Computed values

* gas-phase ion-pair formation e⁻ + InCl2(SMe) → InCl2⁻ + SMe⁺ + e⁻: PBE0-D3(BJ)//ωB97X-D3(BJ) (remark: not checked against measurements) thermochemical threshold Eth(0 K) 8.61 eV
* clean Si(001)-2×1, calculated in a cell of four dimers, reaction SiH3CH3(g) → SiH2CH3* + H* (dissociative adsorption) at the two atoms of one dimer (bare Si and bare Si), 1.18 nm² cell: rev-vdW-DF2//r2SCAN+rVV10 (remark: not checked against measurements) energy of adsorption before reaction, with negative values for bound states -0.55 eV, energy of the product relative to the separated reactants -2.13 eV